formula	space group	method	ρ_calc [g cm⁻³]	E_compound − E_competing phases [meV/atom]	cohesive energy Ec [eV per atom]	observed
orthorhombic Tl2Fe3S4	Ibam, orthorhombic	r2SCAN meta-GGA	6.00	-15	3.88	density 6.15 g/cm³ (Cs2Mn3S4 type, X-ray density, X-ray diffraction)